Calculated properties

orthorhombic FeCoNi2 (Pmm2, orthorhombic)
functional: PBE
N(E) within ~0.2 eV of EF: 1.044 states/eV per atom
Fermi velocity averaged over the Fermi surface: 2.597 10⁵ m/s
spin polarization P close to the Fermi level: -69.71 %
Voigt–Reuss–Hill shear modulus: 80.16 GPa
Young's modulus (Voigt–Reuss–Hill average): 211.2 GPa
highest spin moment of any atom: 2.666 μ_B

monoclinic HfTi2 (C2/m, monoclinic), (100) surface plane, film thickness 7.3 Å
functional: r2SCAN
N(E) within ~0.2 eV of EF: 1.677 states/eV per atom